{"formula": "hexagonal gallium sesquisulfide", "sg": "P6₁", "case": "temp. 300 K", "xc": "DFT (r2SCAN)", "frequency below which heat is carried (50%) [cm-1]": 40, "frequency below which heat is carried (90%) [cm-1]": 73}
{"formula": "Ni₂NbBO₆", "sg": "Pnma", "case": "temp. 600 K", "xc": "r2SCAN+U", "frequency below which heat is carried (50%) [cm-1]": 80, "frequency below which heat is carried (90%) [cm-1]": 167}
{"formula": "beta-gallium(III) oxide", "case": "temp. 300 K", "xc": "DFT (r2SCAN)", "frequency below which heat is carried (50%) [cm-1]": 79, "frequency below which heat is carried (90%) [cm-1]": 220}
{"formula": "MnGaIrO₆", "sg": "C2/c", "case": "temp. 300 K", "xc": "r2SCAN+U", "frequency below which heat is carried (50%) [cm-1]": 72, "frequency below which heat is carried (90%) [cm-1]": 153}
{"formula": "NiP₂S₆", "sg": "C2", "case": "temp. 600 K", "xc": "r2SCAN+rVV10", "frequency below which heat is carried (50%) [cm-1]": 52, "frequency below which heat is carried (90%) [cm-1]": 110}
{"formula": "ZrWO₄", "sg": "I4₁/amd", "case": "temp. 300 K", "xc": "r2SCAN+U", "frequency below which heat is carried (50%) [cm-1]": 100, "frequency below which heat is carried (90%) [cm-1]": 389}
{"formula": "bridgmanite (magnesium metasilicate)", "case": "temp. 600 K", "xc": "DFT (r2SCAN)", "frequency below which heat is carried (50%) [cm-1]": 134, "frequency below which heat is carried (90%) [cm-1]": 502}
{"formula": "MnCr₂Se₄", "sg": "C2/m", "case": "temp. 600 K", "xc": "DFT (r2SCAN)", "frequency below which heat is carried (50%) [cm-1]": 62, "frequency below which heat is carried (90%) [cm-1]": 129}
{"formula": "δ′-niobium mononitride", "sg": "P6₃/mmc", "case": "temp. 600 K", "xc": "DFT (r2SCAN)", "frequency below which heat is carried (50%) [cm-1]": 182, "frequency below which heat is carried (90%) [cm-1]": 236}
{"formula": "Na2PtTeO6", "sg": "P-31c", "case": "at 600 K", "xc": "DFT (r2SCAN)", "frequency below which heat is carried (50%) [cm-1]": 80, "frequency below which heat is carried (90%) [cm-1]": 145}
{"formula": "MgNiTi2O6", "sg": "R3", "case": "at 300 K", "xc": "r2SCAN+U", "frequency below which heat is carried (50%) [cm-1]": 83, "frequency below which heat is carried (90%) [cm-1]": 182}
{"formula": "PbMgF6", "sg": "R-3", "case": "at 300 K", "xc": "DFT (r2SCAN)", "frequency below which heat is carried (50%) [cm-1]": 48, "frequency below which heat is carried (90%) [cm-1]": 134}
{"formula": "Cu₃TaSe₂S₂", "sg": "Cmm2", "case": "temp. 600 K", "xc": "DFT (r2SCAN)", "frequency below which heat is carried (50%) [cm-1]": 36, "frequency below which heat is carried (90%) [cm-1]": 66}
{"formula": "Li4PbO4", "sg": "Cmcm", "case": "at 300 K", "xc": "DFT (r2SCAN)", "frequency below which heat is carried (50%) [cm-1]": 50, "frequency below which heat is carried (90%) [cm-1]": 247}
{"formula": "Mg₅VO₆", "sg": "C2/m", "case": "temp. 600 K", "xc": "r2SCAN+U", "frequency below which heat is carried (50%) [cm-1]": 146, "frequency below which heat is carried (90%) [cm-1]": 330}
{"formula": "actinium(III) oxide", "sg": "P3̄m1", "case": "temp. 300 K", "xc": "DFT (r2SCAN)", "frequency below which heat is carried (50%) [cm-1]": 53, "frequency below which heat is carried (90%) [cm-1]": 233}
{"formula": "ZrS2", "sg": "P63mc", "case": "at 300 K", "xc": "r2SCAN+rVV10", "frequency below which heat is carried (50%) [cm-1]": 53, "frequency below which heat is carried (90%) [cm-1]": 150}
{"formula": "MgS", "sg": "R3m", "case": "at 300 K", "xc": "DFT (r2SCAN)", "frequency below which heat is carried (50%) [cm-1]": 92, "frequency below which heat is carried (90%) [cm-1]": 177}
{"formula": "CuTeSeCl", "sg": "P21/c", "case": "at 300 K", "xc": "r2SCAN+rVV10", "frequency below which heat is carried (50%) [cm-1]": 25, "frequency below which heat is carried (90%) [cm-1]": 53}
{"formula": "InMoO4", "sg": "P21/c", "case": "at 600 K", "xc": "r2SCAN+U", "frequency below which heat is carried (50%) [cm-1]": 66, "frequency below which heat is carried (90%) [cm-1]": 229}
{"formula": "Li2Si2O5", "sg": "Pbcn", "case": "at 600 K", "xc": "DFT (r2SCAN)", "frequency below which heat is carried (50%) [cm-1]": 80, "frequency below which heat is carried (90%) [cm-1]": 334}
{"formula": "BiFePtO₆", "sg": "P3̄1c", "case": "temp. 600 K", "xc": "r2SCAN+U", "frequency below which heat is carried (50%) [cm-1]": 62, "frequency below which heat is carried (90%) [cm-1]": 131}
{"formula": "In₆ReO₁₂", "sg": "R3̄", "case": "temp. 300 K", "xc": "DFT (r2SCAN)", "frequency below which heat is carried (50%) [cm-1]": 56, "frequency below which heat is carried (90%) [cm-1]": 310}
{"formula": "BaTiTeO₆", "sg": "P312", "case": "temp. 300 K", "xc": "DFT (r2SCAN)", "frequency below which heat is carried (50%) [cm-1]": 60, "frequency below which heat is carried (90%) [cm-1]": 178}